Simulation summary

When HfAlSi (P-62m) is calculated with r2SCAN+SOC, the theoretical bandgap energy is 0.00 eV. We ran PET-MAD-S 1.6 (machine-learned potential) on chalcopyrite AgTlSe2 (remark: without LO-TO splitting) and found that its highest Γ-point phonon frequency is 176 cm^-1. When Mg2BeHgZn2TeS5 (P1, #1) is calculated with DFT-LDA (remark: doubtful: it includes the strain energy of another functional's geometry), the mixing enthalpy with respect to C2 Mg2BeHgZn2Te6 and C2 Mg2BeHgZn2S6 is 10.14 meV per atom. We ran r2SCAN meta-GGA on Ba2NiCuAs2 (P-6m2, #187) (remark: doubtful) and found that its electron-phonon resistivity at 300 K is 34.3 μΩ cm. When NaAsSe2 (R-3m, #166) is calculated with DFT (PBEsol) (remark: doubtful), the harmonic mean of the directional hole effective masses is 0.561 m_e. We ran HSE06 hybrid DFT on SnGe2C (R3m) and found that its electronic DOS in a window of about ±0.2 eV centered on the Fermi energy is 0.021 states/eV per atom, its polycrystalline shear modulus in the Voigt-Reuss-Hill approximation is 66.77 GPa, its Hill-averaged Young's modulus is 162.3 GPa, its C11 is 195.3 GPa, its C12 is 48.51 GPa and its C13 is 35.95 GPa. We ran PET-OMAD-S (machine-learned potential) on YAu3P (I4mm) and found that its E_f is -0.55 eV atom⁻¹. When orthorhombic lanthanum indium oxide (Pnma, #62) is calculated with SCAN+rVV10 (remark: doubtful: it includes the strain energy of another functional's geometry), the E_f is -2.91 eV atom⁻¹. When PtPd2 (P-3m1, #164) ((0001) in-plane biaxial strain of +3%, no out-of-plane cell relaxation) is calculated with HSE12s, the theoretical bandgap energy is 0.00 eV. When GeSi2 (Imma) (at 6 GPa) is calculated with r2SCAN meta-GGA, the d_max from Ge to its first coordination shell is 2.387 Å and the dilatation ΔV/V is -5.741 %. When In4NPAs2 (P-42m, #111) is calculated with DFT-LDA, the E_f is -0.09 eV atom⁻¹. When SrLaFe2O6 (Fm-3m, #225) is calculated with MS-PBEl (remark: doubtful: the cell and its end members may not have kept one structure), the mixing enthalpy with respect to Pm-3m SrFeO3 and Pm-3m LaFeO3 is -40.22 meV per atom. When NaAlSiO4 (I-4) is calculated with DFT (PBEsol), the C33 is 86.33 GPa, the C44 is 36.16 GPa, the Poisson's ratio (Voigt–Reuss–Hill average) is 0.255, the polycrystalline longitudinal elastic wave velocity vl is 6.379 km s⁻¹, the transverse acoustic velocity vT in polycrystalline form is 3.660 km s⁻¹ and the ΘD (elastic) is 508.9 K. In experiments on NaAlSiO4 (nepheline, P63), the Poisson's ratio is 0.24 (natural mineral, Southeast Tuva). When Lu2AgP2O (C2/m, #12) is calculated with optB88-vdW (remark: doubtful: it includes the strain energy of another functional's geometry), the E_f is -1.68 eV atom⁻¹. We ran HSE06+BSE on 3R-LaCuO2 (under uniaxial strain of +3% in the [11-20] direction) (remark: doubtful) and found that its exciton binding energy (lowest direct state) is 0.640 eV, its excitation energy of the lowest-lying bright excitonic state is 3.379 eV and its n_BSE(589 nm) is 2.288. When TlTaF6 (R-3, #148) is calculated with DFT (PBEsol), the bulk modulus B is 13 GPa.